DFT results

At the r²SCAN level, lithium silver chromium oxide (LiAgCrO<sub>4</sub>) (I-4) (under uniaxial strain of +2.4% in the [001] direction) shows a theoretical band gap of 1.70 eV.